formula; symmetry; method; result
Na0.5K0.5TaO3/LaScO3 heterojunction, pseudomorphic on LaScO3(001); -; a dielectric-dependent hybrid with spin–orbit coupling; "hole barrier from the first layer into the second 0.0382 eV; computed first layer's gap 3.72 eV; computed second layer's gap 6.17 eV"
orthorhombic Ca2Sn(100)/rhombohedral Sb2TeSe2(0001); -; r2SCAN+rVV10; "work of separation 0.941 J/m²; shortest distance across 2.95 Å"
1L-CdBr2/1L-WTeSe; -; r2SCAN+rVV10 with HSE06 band edges; electron barrier from the lower sheet into the upper 0.386 eV
monolayer WSe2 on Fe(100); -; r2SCAN+rVV10; "unrelaxed work of separation 0.967 J/m²; spacing 2.50 Å; work function of the contact 3.84 eV; change of vacuum level on adding the sheet 0.182 eV"
hexagonal LaSeF(0001)/hexagonal YSF(0001), lattice match 3; -; r2SCAN+rVV10; "work of separation 1.61 J/m²; shortest distance across 2.25 Å; interface dipole -2.71 eV"
P63/mmc NiAs(10-11) on Fd-3m ZnAl2S4(111), fit 2; -; r2SCAN+rVV10; "shortest distance across 2.24 Å; interface dipole 0.767 eV"
cubic Rh(111)/cubic GaAs(111)B; -; r2SCAN+rVV10; "shortest distance across 2.34 Å; interface dipole 0.0460 eV"
cubic Cu(100)/tetragonal ThOTe(001); -; r2SCAN+rVV10; "shortest distance across 2.62 Å; interface dipole -0.0464 eV"
tetragonal InGaP2(112) [zincblende (110)]/orthorhombic Ca3Ti2O7(100), lattice match 2; -; r2SCAN+rVV10; "work of separation 0.577 J/m²; shortest distance across 1.90 Å; interface dipole 2.16 eV"
Pm-3m NbIr3(110) on Pm-3m CoGa(110); -; r2SCAN+rVV10; "work of separation 4.75 J/m²; shortest distance across 2.52 Å; contact potential -0.438 eV"
film of PtSi on SiGe(100); -; r2SCAN; interface energy 0.881 J/m²
cubic HoMg(110)/cubic Pd16S7(110); -; r2SCAN+rVV10; "work of separation 3.80 J/m²; shortest distance across 2.47 Å; contact potential -1.51 eV"
tetragonal Ca3BN3(110)/monoclinic TaON(100); -; r2SCAN+rVV10 with HSE06 band edges; "valence offset (film less substrate) 2.47 eV; conduction offset (film less substrate) 0.681 eV"
P21/c La2Si2O7(011) on P-43m Cu3NbSe4(110); -; r2SCAN+rVV10; "work of separation 0.822 J/m²; shortest distance across 1.90 Å; interface dipole 0.163 eV"
CaCu2O2; I41/amd; r2SCAN; computed band gap 1.70 eV
W(110)/Ta-terminated TaN(0001) (tungsten carbide structure); -; r2SCAN+rVV10; "work of separation 6.88 J/m²; work of adhesion (at most twice the metal's surface energy) 6.88 J/m²; contact angle 40.7 degrees; spacing 2.38 Å"